At the r2SCAN level, an In atom (bonded to 6 O; 2.65 Å from the defect) at an O vacancy holding two H (charge +2; as one H on metal and a hydroxyl; the missing O was bonded to 1 In and 2 Ga; nearest metals Ga at 2.0 Å, Ga at 2.1 Å, In at 2.4 Å, In at 3.0 Å and Ga at 3.7 Å) in amorphous In-Ga-O with In:Ga = 2:1 (remark: such values missed their lab check, which had only other elements; a learned potential made the glass) shows a ¹¹⁵In NMR quadrupolar coupling parameter C_Q of 254 MHz and a quadrupolar asymmetry of 0.66.

At the LAK on r2SCAN geometries level, an In atom (bonded to 6 O; to 5 O without the defect; 3.37 Å from the defect) at interstitial H (charge +1; as a hydroxyl; nearest metals Zn at 2.5 Å, In at 2.6 Å, In at 2.7 Å, In at 2.9 Å and In at 3.1 Å) in amorphous In-Zn oxide (In:Zn = 5:1) (remark: such values missed their lab check, which had only other elements; a learned potential made the glass) shows a ¹¹⁵In NMR quadrupolar coupling parameter C_Q of 222 MHz.